A substitutional Na impurity at the Ni site in L10 PtNi in P4/mmm, No. 123 (1-in-16 replacement) was studied in HSE06 (remark: doubtful: the run may have ended in a false, metastable or unconverged electronic or spin state), where its density of states within about 0.4 eV of the Fermi level equals 0.326 states/eV per atom, its spin polarisation near the Fermi level equals -33.77 %, its net spin moment of the cell equals 22.83 μB and its largest spin moment on one atom equals 1.337 μB. orthorhombic Ge5Si2C in Cmm2, No. 35 was studied in r²SCAN+SOC (remark: doubtful), where its density of states within about 0.4 eV of the Fermi level equals 0.064 states/eV per atom. A neutral vacancy on the Sn sublattice (site 2 of 5) in monoclinic Sn5Ge4Si in Cm, No. 8 (30-atom supercell) was studied in r2SCAN, where its density of states within about 0.4 eV of the Fermi level equals 0.214 states/eV per atom. A neutral Ir-on-Al antisite (13-fold site) in rhombohedral Al4CoIr2 in R-3m, No. 166 (28-atom supercell) was studied in r²SCAN+rVV10, where its density of states within about 0.4 eV of the Fermi level equals 0.540 states/eV per atom. Within r²SCAN+rVV10, a substitutional Ta impurity at the Sc site (3-fold site) in hexagonal InSc4N3 in P63/mmc, No. 194 (1-in-24 replacement) is found to have a density of states within about 0.4 eV of the Fermi level of 0.245 states/eV per atom. A neutral Ag-on-La antisite in tetragonal AgLaMgSi2 in I-4m2, No. 119 (25-atom supercell) was studied in r2SCAN, where its density of states within about 0.4 eV of the Fermi level equals 0.289 states/eV per atom. A neutral Zr interstitial in tetragonal Zr8C4O in P-4m2, No. 115 (26-atom supercell) was studied in MVS, where its density of states within about 0.4 eV of the Fermi level equals 0.509 states/eV per atom. Within AM05, MAX-phase GaNb2C is found to have a density of states within about 0.4 eV of the Fermi level of 0.404 states/eV per atom. A neutral In-on-Al antisite (3-fold site) in monoclinic Al2In4N5As in Cm, No. 8 (36-atom supercell) was studied in PBEsol, where its density of states within about 0.4 eV of the Fermi level equals 0.075 states/eV per atom. Y3NiLiCuAl3 in P-62c was studied in PBEsol, where its density of states within about 0.4 eV of the Fermi level equals 0.792 states/eV per atom and its energy of mixing from Y3NiCu2Al3 and Y3NiLi2Al3 in the P-62m structure equals 7.754 meV/atom. A neutral Nb-on-W antisite (site 2 of 3) in NbW7 in R-3m (32-atom cell) was studied in HISS, where its density of states within about 0.4 eV of the Fermi level equals 0.276 states/eV per atom. Within rVV10, a substitutional Sb impurity at the Se site (site 4 of 4) in monoclinic W3TaS4Se4 in Cm, No. 8 (1-in-8 replacement) is found to have a density of states within about 0.4 eV of the Fermi level of 0.271 states/eV per atom. cubic Pt2Nd in Fd-3m, No. 227 was studied in r2SCAN, where its density of states within about 0.4 eV of the Fermi level equals 1.577 states/eV per atom, its spin polarisation near the Fermi level equals 67.00 % and its largest spin moment on one atom equals 3.109 μB. A neutral vacancy on the Pd sublattice (11-fold site) in tetragonal AuPd5As in P4/mmm, No. 123 (28-atom supercell) was studied in r²SCAN+SOC, where its density of states within about 0.4 eV of the Fermi level equals 0.510 states/eV per atom. A neutral Cu vacancy (site 3 of 7) in Cu14ZnGe in Amm2 (48-atom cell) was studied in r2SCAN, where its density of states within about 0.4 eV of the Fermi level equals 0.293 states/eV per atom. Within PBEsol, a substitutional Sn impurity at the In site in rhombohedral InSrB2O6 in R-3, No. 148 (1-in-4 replacement) is found to have a density of states within about 0.4 eV of the Fermi level of 0.440 states/eV per atom. A substitutional W impurity at the Y site in AlB2-type YB2 in P6/mmm, No. 191 (1-in-18 replacement) was studied in HSE06, where its density of states within about 0.4 eV of the Fermi level equals 0.222 states/eV per atom. Within r²SCAN+SOC, InAl3N3P in P3m1 is found to have a density of states within about 0.4 eV of the Fermi level of 0.062 states/eV per atom. Within r²SCAN-L, Fe substituting for Ir in Zr3Ti2Ir3 in P63/mcm (8.33% Fe) is found to have a density of states within about 0.4 eV of the Fermi level of 1.002 states/eV per atom. Within HISS, a substitutional Ta impurity at the Nb site (site 3 of 4) in orthorhombic Al3RuNb8C4 in Imm2, No. 44 (doped with 6.25% tantalum) is found to have a density of states within about 0.4 eV of the Fermi level of 0.273 states/eV per atom. monoclinic NiSrSi2 in P21/m, No. 11 was studied in HSE06, where its density of states within about 0.4 eV of the Fermi level equals 0.349 states/eV per atom. Within optB86b-vdW, a substitutional Li impurity at the Ta site in AlTa2C MAX phase in P63/mmc, No. 194 (1-in-16 replacement) is found to have a density of states within about 0.4 eV of the Fermi level of 0.307 states/eV per atom. Within r2SCAN, Ni3Ge in P63/mmc is found to have a density of states within about 0.4 eV of the Fermi level of 0.835 states/eV per atom. A neutral Hf-on-Ga antisite (next to 8 Ga and 4 Hf) in tetragonal Ga6MoHf in P4/mmm, No. 123 (32-atom supercell) was studied in r2SCAN, where its density of states within about 0.4 eV of the Fermi level equals 0.380 states/eV per atom.